When Y₃IrB₇ in No. 63 is calculated with DFT-r2SCAN, the interband ε2 (3 eV) is 11 and the interband ε2 (5 eV) is 8.7.
We ran DFT-r2SCAN on Ta3InB2 in P63/mmc and found that its interband ε2 (0.5 eV) is 47, its interband ε2 (0.75 eV) is 32, its interband ε2 (1 eV) is 24, its interband ε2 (1.25 eV) is 19, its interband ε2 (1.5 eV) is 24 and its interband ε2 (2 eV) is 20.
We ran DFT-r2SCAN on inverse Heusler Fe₂RuSi and found that its interband ε2 (0.5 eV) is 22, its interband ε2 (0.75 eV) is 19, its interband ε2 (1 eV) is 18, its interband ε2 (1.25 eV) is 28, its interband ε2 (1.5 eV) is 20 and its interband ε2 (2 eV) is 44.
We ran DFT-r2SCAN on Sc₃Pd₁₂Al in No. 123 and found that its interband ε2 (3 eV) is 13 and its interband ε2 (5 eV) is 7.0.
We ran DFT-r2SCAN on La2PtZn4Ga3 in P-4m2 and found that its interband ε2 (3 eV) is 11 and its interband ε2 (5 eV) is 8.2.
We ran DFT-r2SCAN on Mg₃RhAg₂ in No. 164 and found that its interband ε2 (0.5 eV) is 115, its interband ε2 (0.75 eV) is 60, its interband ε2 (1 eV) is 37, its interband ε2 (1.25 eV) is 18, its interband ε2 (1.5 eV) is 12 and its interband ε2 (2 eV) is 9.3.
When La₂PdCuZn₄ in No. 38 is calculated with DFT-r2SCAN, the interband ε2 (3 eV) is 12 and the interband ε2 (5 eV) is 6.9.
When CrFe₂GaC in No. 123 is calculated with DFT-r2SCAN, the interband ε2 (0.5 eV) is 39, the interband ε2 (0.75 eV) is 33, the interband ε2 (1 eV) is 27, the interband ε2 (1.25 eV) is 25, the interband ε2 (1.5 eV) is 22 and the interband ε2 (2 eV) is 18.
When Y₂In₂Ga in No. 12 is calculated with DFT-r2SCAN, the interband ε2 (0.5 eV) is 67, the interband ε2 (0.75 eV) is 30, the interband ε2 (1 eV) is 27, the interband ε2 (1.25 eV) is 23, the interband ε2 (1.5 eV) is 18 and the interband ε2 (2 eV) is 21.
When YPt₉Sn₂ in No. 123 is calculated with DFT-r2SCAN, the interband ε2 (3 eV) is 17 and the interband ε2 (5 eV) is 9.2.
When TiMoC₂ in No. 160 is calculated with DFT-r2SCAN, the interband ε2 (0.5 eV) is 6.9, the interband ε2 (0.75 eV) is 7.0, the interband ε2 (1 eV) is 6.7, the interband ε2 (1.25 eV) is 6.4, the interband ε2 (1.5 eV) is 8.6 and the interband ε2 (2 eV) is 40.
We ran r2SCAN+rVV10 on NbNi₂TeSe in No. 62 and found that its interband ε2 (0.5 eV) is 11, its interband ε2 (0.75 eV) is 16, its interband ε2 (1 eV) is 17, its interband ε2 (1.25 eV) is 25, its interband ε2 (1.5 eV) is 24 and its interband ε2 (2 eV) is 17.
When La₂OsAgC in No. 123 is calculated with DFT-r2SCAN, the interband ε2 (3 eV) is 9.7 and the interband ε2 (5 eV) is 5.9.
When La₂Ni₄GaAs₃ in No. 115 is calculated with DFT-r2SCAN, the interband ε2 (0.5 eV) is 48, the interband ε2 (0.75 eV) is 29, the interband ε2 (1 eV) is 19, the interband ε2 (1.25 eV) is 18, the interband ε2 (1.5 eV) is 16 and the interband ε2 (2 eV) is 14.
When Ni₂PtSn₆ in No. 162 is calculated with DFT-r2SCAN, the interband ε2 (0.5 eV) is 110, the interband ε2 (0.75 eV) is 73, the interband ε2 (1 eV) is 48, the interband ε2 (1.25 eV) is 35, the interband ε2 (1.5 eV) is 28 and the interband ε2 (2 eV) is 24.
When Sc₃MgC₄ in No. 71 is calculated with DFT-r2SCAN, the interband ε2 (3 eV) is 7.1 and the interband ε2 (5 eV) is 9.0.
When TiNbSi2Sb2 in P4mm is calculated with DFT-r2SCAN, the interband ε2 (0.5 eV) is 29, the interband ε2 (0.75 eV) is 16, the interband ε2 (1 eV) is 18, the interband ε2 (1.25 eV) is 14, the interband ε2 (1.5 eV) is 16 and the interband ε2 (2 eV) is 18.
When MgCuSn₂As₄ in No. 82 is calculated with r2SCAN+rVV10, the interband ε2 (3 eV) is 8.3 and the interband ε2 (5 eV) is 11.
When Ti₄InSbN₂ in No. 187 is calculated with DFT-r2SCAN, the interband ε2 (3 eV) is 11 and the interband ε2 (5 eV) is 11.
We ran DFT-r2SCAN on LaZn₂ in No. 74 and found that its interband ε2 (3 eV) is 7.4 and its interband ε2 (5 eV) is 7.1.
We ran DFT-r2SCAN on BaYB₁₂ in No. 123 and found that its interband ε2 (0.5 eV) is 4.7, its interband ε2 (0.75 eV) is 13, its interband ε2 (1 eV) is 5.7, its interband ε2 (1.25 eV) is 2.2, its interband ε2 (1.5 eV) is 1.2 and its interband ε2 (2 eV) is 0.80.
We ran DFT-r2SCAN on TiNb₁₂Al₃ in No. 47 and found that its interband ε2 (3 eV) is 19 and its interband ε2 (5 eV) is 11.
When BaPtCuBi₂ in No. 11 is calculated with r2SCAN+rVV10, the interband ε2 (3 eV) is 13 and the interband ε2 (5 eV) is 8.2.
We ran DFT-r2SCAN on VZn₂In in No. 123 and found that its interband ε2 (3 eV) is 18 and its interband ε2 (5 eV) is 13.
When BaMg₂NiGa in No. 123 is calculated with DFT-r2SCAN, the interband ε2 (0.5 eV) is 17, the interband ε2 (0.75 eV) is 15, the interband ε2 (1 eV) is 18, the interband ε2 (1.25 eV) is 16, the interband ε2 (1.5 eV) is 15 and the interband ε2 (2 eV) is 19.
We ran DFT-r2SCAN on Y₃Zn₃Al₈ in No. 71 and found that its interband ε2 (0.5 eV) is 68, its interband ε2 (0.75 eV) is 57, its interband ε2 (1 eV) is 42, its interband ε2 (1.25 eV) is 41, its interband ε2 (1.5 eV) is 34 and its interband ε2 (2 eV) is 31.
When HfRuIr₆ in No. 123 is calculated with DFT-r2SCAN, the interband ε2 (0.5 eV) is 137, the interband ε2 (0.75 eV) is 87, the interband ε2 (1 eV) is 61, the interband ε2 (1.25 eV) is 49, the interband ε2 (1.5 eV) is 42 and the interband ε2 (2 eV) is 34.
We ran DFT-r2SCAN on ScTi3 in Pmmn and found that its interband ε2 (0.5 eV) is 52, its interband ε2 (0.75 eV) is 45, its interband ε2 (1 eV) is 33, its interband ε2 (1.25 eV) is 30, its interband ε2 (1.5 eV) is 29 and its interband ε2 (2 eV) is 25.
When BaCu₂Al₅ in No. 71 is calculated with DFT-r2SCAN, the interband ε2 (3 eV) is 19 and the interband ε2 (5 eV) is 4.3.
We ran DFT-r2SCAN on SrMgPt₂Ga in No. 119 and found that its interband ε2 (3 eV) is 9.4 and its interband ε2 (5 eV) is 3.9.
We ran DFT-r2SCAN on Mg₂Ir₃Ge in No. 166 and found that its interband ε2 (0.5 eV) is 89, its interband ε2 (0.75 eV) is 56, its interband ε2 (1 eV) is 39, its interband ε2 (1.25 eV) is 33, its interband ε2 (1.5 eV) is 31 and its interband ε2 (2 eV) is 25.
When Ta4AlC3 in P63/mmc is calculated with DFT-r2SCAN, the interband ε2 (3 eV) is 13 and the interband ε2 (5 eV) is 10.